Simulation summary

Compound  Symmetry  System  Method  Result
trigonal GeS₂SnTe₂  P3̄m1  same cell size and shape as HfSnS₂Te₂  vdW-DF2  calculated Eg 0.00 eV
orthorhombic Hg₂Te₃Zn  Immm  -  DFT (LDA)  calculated Eg 0.00 eV
tetragonal Cl₄Cs₂I₂Sn  I4/mmm  -  MACE-MPA-0 (machine-learned potential)  enthalpy of formation -1.46 eV per atom
rhombohedral Bi₂KNbO₆  R3  -  WC  volume 15.8 Å^3/atom